Computed values

1. ZrN (zirconium nitride) in Fm-3m, point defect He_i, under 1 bar of He, if no compound forms: r2SCAN meta-GGA (remark: not checked against measurements) common logarithm of the equilibrium He-to-host atom ratio in solid solution at 100 °C -61.4, common logarithm of the equilibrium He-to-host atom ratio in solid solution at 400 °C -37.0, common logarithm of the equilibrium He-to-host atom ratio in solid solution at 800 °C -25.7
2. CoSi (cobalt monosilicide) in P2_13, point defect He_i, under 1 bar of He, if no compound forms: r2SCAN meta-GGA (remark: not checked against measurements) common logarithm of the equilibrium He-to-host atom ratio in solid solution at 100 °C -88.6, common logarithm of the equilibrium He-to-host atom ratio in solid solution at 400 °C -51.8, common logarithm of the equilibrium He-to-host atom ratio in solid solution at 800 °C -34.8
3. Ta (tantalum) in Im-3m, point defect He_i, under 1 bar of He, if no compound forms: r2SCAN+rVV10 on rescaled r2SCAN geometries (remark: not checked against measurements) common logarithm of the equilibrium He-to-host atom ratio in solid solution at 100 °C -51.4, common logarithm of the equilibrium He-to-host atom ratio in solid solution at 400 °C -30.9, common logarithm of the equilibrium He-to-host atom ratio in solid solution at 800 °C -21.4
4. Al (aluminum) in Fm-3m, point defect He_i, under 1 bar of He, if no compound forms: RPBE on rescaled r2SCAN geometries (remark: not checked against measurements) common logarithm of the equilibrium He-to-host atom ratio in solid solution at 100 °C -55.3, common logarithm of the equilibrium He-to-host atom ratio in solid solution at 400 °C -33.1, common logarithm of the equilibrium He-to-host atom ratio in solid solution at 800 °C -22.7